Simulation summary

Q: What does PBEsol on HSE06 geometries give for a Si vacancy (charge -2; spin moment 2 μB; 5.3 Å into the 4H-SiC from the interface; nearest its centre are C at 2.0 Å, C at 2.1 Å and C at 2.1 Å) in a stack of SiO2/4H-SiC(11-20) (remark: atoms' shifts narrowly missed their lab check; one small model of the interface)?
A: The defect-induced initial-state C 1s core-level shift for one atom 2.0 Å from the defect center is -1.71 eV, the initial-state ΔBE(C 1s) due to the defect (single atom, lower ΔBE of 2 site types 2.1 Å from defect center) is -2.05 eV, the defect-induced ΔEB(C 1s) (initial state, averaged over 2 atoms 2.1 Å from the defect center, higher of 2 distinct values there) is -0.82 eV, the mean defect-induced initial-state ΔEB(Si 2p) over 2 atoms 3.0 Å from the defect's centre (3rd highest of 3 groups there) is -1.06 eV, the mean defect-induced initial-state ΔEB(Si 2p) over 2 atoms 3.0 Å from the defect's centre (2nd highest of 3 groups there) is -0.98 eV and the defect-induced Si 2p BE shift without final-state effects (one atom 3.0 Å from the defect center, maximum signed value of the 3 site types there) is -0.87 eV.